First-principles data

According to r2SCAN with HSE06 band edges, the Os/InAs(100) contact (remark: this method failed a lab check: a barrier's change between two contacts on one III–V crystal; this method failed a lab check: a barrier's change between two nitrides or other such compounds on Si or Ge) has an n-type barrier height of -0.393 eV and a p-type barrier height of 0.642 eV.
According to r²SCAN, O2Pd [Pnnm, No. 58] has a ρ of 7.33 g cm⁻³ and an atomization energy per atom of 3.71 eV per atom. Measurements on O2Pd (rutile, P42/mnm) find a density of 7.44 g/cm³ (powder, pycnometric).
According to r2SCAN+rVV10, TaTe2(20-1)/RbBr(100) (remark: this method failed a lab check: work of separation) has a W_sep of 0.210 J/m^2.
According to r2SCAN+rVV10, K2Te(110)/P(010) has a W_sep of 0.353 J/m^2, a closest atomic contact across the interface of 3.32 Å and an interface dipole potential step ΔV of -0.911 eV.